| Formula | Symmetry | Case | Theory | Remark | Result |
|---|---|---|---|---|---|
| tetragonal BaFe2O3 | I41/amd, #141 | - | HSE06 hybrid DFT | - | calculated band gap 1.81 eV |
| monoclinic CrMoO3 | P2/c, #13 | - | r2SCAN+U | - | calculated least direct gap 1.90 eV |
| cubic TaCo | Pm-3m, #221 | non-spin-polarized | r2SCAN meta-GGA | - | formation energy 0.08 eV per atom |
| ZrV2O4 | P4122 | - | r2SCAN+U | - | density 5.25 g/cm³; energy above competing phases 102 meV/atom |
| monoclinic Be3CrMo2N6 | Cm, #8 | - | r2SCAN meta-GGA | - | density 5.84 g/cm³; energy above competing phases 73 meV/atom; cohesive energy 5.42 eV/atom |
| cubic Ba2BiGaO6 | Fm-3m, #225 | (210) slab | r2SCAN meta-GGA | - | surface energy 1.02 J/m² |
| rhombohedral Li7Mn9Rh7O32 | R3m, #160 | - | HSE06 hybrid DFT | - | volume 10.2 Å³ per atom |
| monoclinic CoSnGe | Pc, #7 | - | r2SCAN meta-GGA | - | density 7.69 g/cm³; energy above competing phases 99 meV/atom; cohesive energy 3.93 eV/atom; states at Fermi level 0.32 per eV per atom |
| tetragonal Cd2TeSe | P-4m2, #115 | (112) slab | r2SCAN+rVV10 | - | ionization potential 5.70 eV |
| monoclinic SrCu2F6 | C2/c, #15 | - | r2SCAN meta-GGA | - | net magnetic moment 0.00 μB per atom |
| WNi3Cu2 | P21/m | - | r2SCAN meta-GGA | - | density 11.69 g/cm³; energy above competing phases 19 meV/atom; cohesive energy 4.98 eV/atom; states at Fermi level 0.57 per eV per atom |
| monoclinic Ti2CrFe2Ga | C2/m, #12 | - | r2SCAN meta-GGA | the magnetic order is undecided | net magnetic moment 0.21 μB per atom |